DFT results

TiMoN2 (P63/mmc), V substituting for Mo, 1 in 8 / GGA-PBE / a: 2.859 Å / cell length c: 11.12 Å / average bond length at the dopant site (6 nearest neighbors): 2.141 Å / relative variation of the volume per atom: -0.704 %
ordered Sc$_{0.5}$Al$_{0.5}$N (P3m1) / GGA-PBE / a: 3.341 Å / cell length c: 5.198 Å / density: 3.304 g/cc / average nearest-neighbour interatomic distance: 1.953 Å / smallest interatomic separation: 1.894 Å
InBP$_{2}$ (R3m), Hg$_\text{In}$, 1 of 7 replaced / GGA-PBEsol / a: 3.585 Å / cell length c: 18.98 Å / average bond length at the dopant site (4 nearest neighbors): 2.458 Å / relative variation of the volume per atom: -1.439 %
CdMg4O5 (I-4m2) / r2SCAN meta-GGA / a: 3.286 Å / cell length c: 23.43 Å
ordered In$_{0.5}$Al$_{0.5}$N (Pmn2$_{1}$) / GGA-PBEsol / a: 3.296 Å / b-axis lattice constant: 5.844 Å / cell length c: 5.289 Å / density: 5.536 g/cc / average nearest-neighbour interatomic distance: 1.948 Å / average bond length from In to its 4 closest atoms: 2.138 Å
ordered WSe$_{1.5}$S$_{0.5}$ (Cm) / PBE+D3(BJ) / a: 11.26 Å / b-axis lattice constant: 6.499 Å / cell length c: 7.344 Å / β (conventional cell): 120.4 degrees
wurtzite AlN (P63mc), Cd substituting for Al, 1 in 18 / r2SCAN meta-GGA / a: 3.126 Å / cell length c: 5.044 Å / average bond length at the dopant site (4 nearest neighbors): 2.171 Å / relative variation of the volume per atom: 2.780 %
half-Heusler YAuSn / r2SCAN meta-GGA / a: 6.699 Å